Calculated properties

formula & space group & functional & result \\
\hline
LaAu2O4 & I41/a & HSE & calculated direct gap E$_{g}$^dir 1.91 eV; bandgap calculated with spin–orbit coupling (SOC) 1.80 eV \\
trigonal Mg$_{2}$RbCs$_{3}$Cl$_{8}$ & P$\bar{3}$m1 & r²SCAN+rVV10 & average electron effective mass 0.45 m_0 \\
hexagonal Mg$_{4}$Sc$_{5}$ & P6$_{3}$/mcm & r²SCAN & volume-normalized absorption cross section of a small nanosphere in water (400–700 nm) 23 μm²/μm³; volume-normalized absorption cross section of a small nanosphere in water (700–1350 nm) 7.2 μm²/μm³ \\
trigonal VCa$_{2}$O$_{3}$ & P$\bar{3}$m1 & r²SCAN+U & conduction-band density-of-states effective mass 3.3 m_0; 300 K effective density of conduction-band states N$_{C}$ 1.5e+20 cm^-3; CB1–CB2 separation within the CBM spin channel 0.00 eV; hole effective mass 13 m_0; m$_{dh}$* 20 m_0; valence-band effective DOS at 300 K 2.2e+21 cm^-3 \\